Calculated properties

formula	symmetry	system	theory	V/N [Å³/atom]
RuCoSi4	R-3m	at 5 GPa	PBEsol	13.3
VBrCl	Cm	-	PBE+D3(BJ)	22.2
Hg2Zn2SeSTe2	P3m1	+1.5% [0001] uniaxial strain	Stillinger-Weber (force field)	27.5
W2Mo2S3Se5	P3m1	at 2 GPa	PET-OMAD-S+D3(BJ) (machine-learned potential)	17.4